DFT results

With rev-vdW-DF2, we obtain for an ordered monolayer of the phosphonic acid C6H7O3P (R-PO(OH)2 → RPO3* + H2, R = phenyl) on unmodified TiN (100) surface (molecular coverage 3.74 nm⁻², 1 per periodic cell) (remark: not checked against measurements) a reaction energy per molecule (from the uncoated surface and the gas, negative if favourable) of -2.99 eV, a reaction energy per area (from the uncoated surface and the gas, negative if favourable) of -11.2 eV/nm² and a work function of the uncoated surface of 3.20 eV.
With optB88-vdW on rev-vdW-DF2 geometries, we obtain for an ordered monolayer of the phosphonic acid C12H11O3P (R-PO(OH)2 → RPO3H* + ½ H2, R = biphenyl-4-yl) on bare Cu(100) surface (molecular coverage 5.26 nm⁻², 2 per periodic cell) (remark: not checked against measurements; a proton has passed between the heads, so the equation gives their average form) a reaction energy per molecule (from the uncoated surface and the gas, negative if favourable) of -2.38 eV.
With r2SCAN+rVV10 on rev-vdW-DF2 geometries, we obtain for an ordered monolayer of the alcohol C4H10O (R-OH → RO* + ½ H2, R = butyl) on bare W(110) (3.54 molecules per nm², 1 per cell) (remark: not checked against measurements) a reaction energy per molecule (from the uncoated surface and the gas, negative if favourable) of -1.99 eV and a work function of the uncoated surface of 5.02 eV.
With r2SCAN+rVV10 on rev-vdW-DF2 geometries, we obtain for an ordered monolayer of the phosphonic acid C10H6F17O3P (R-PO(OH)2 → RPO3H* + H*, R = 1H,1H,2H,2H-perfluorodecyl, H* on a surface anion) on clean (001) surface of monoclinic HfO₂ (molecular coverage 2.53 nm⁻², 2 per periodic cell) (remark: not checked against measurements; protons moved, so the layer isn't quite the equation's product; includes a rearrangement of the surface) a reaction energy per molecule (from the uncoated surface and the gas, negative if favourable) of -5.15 eV.
With r2SCAN+rVV10 on rev-vdW-DF2 geometries, we obtain for an ordered monolayer of the phosphonic acid C12H24F3O3P (R-PO(OH)2 → RPO3H* + ½ H2, R = 12,12,12-trifluorododecyl) on bare Ru(0001) surface (molecular coverage 3.17 nm⁻², 1 per periodic cell) (remark: not checked against measurements) a reaction energy per molecule (from the uncoated surface and the gas, negative if favourable) of -3.24 eV and a work function of the uncoated surface of 5.17 eV.
Calculations on an ordered monolayer of the carboxylic acid C5H10O2 (R-COOH → RCOO* + H*, R = butyl, H* on a surface anion) on clean TiO₂ anatase (101) (molecular coverage 3.45 nm⁻², 2 per periodic cell) with rev-vdW-DF2 (remark: not checked against measurements) yield a reaction energy per molecule (from the uncoated surface and the gas, negative if favourable) of -1.54 eV and a reaction energy per area (from the uncoated surface and the gas, negative if favourable) of -5.3 eV/nm².
Calculations on an ordered monolayer of the alkene C12H7F17 (Si-H* + R-CH=CH2 → Si-CH2CH2R*, R = 1H,1H,2H,2H-perfluorodecyl) on Si(111), with one H on each top Si atom (2.23 molecules per nm², 2 per cell) with rev-vdW-DF2 (remark: not checked against measurements) yield a reaction energy per molecule (from the uncoated surface and the gas, negative if favourable) of -2.07 eV and a reaction energy per area (from the uncoated surface and the gas, negative if favourable) of -4.6 eV/nm².
With optB88-vdW on rev-vdW-DF2 geometries, we obtain for an ordered monolayer of the thiol C4H10S (R-SH → RS* + ½ H2, R = butyl) on bare Co(0001) surface (molecular coverage 3.81 nm⁻², 1 per periodic cell) (remark: not checked against measurements) a reaction energy per molecule (from the uncoated surface and the gas, negative if favourable) of -2.02 eV.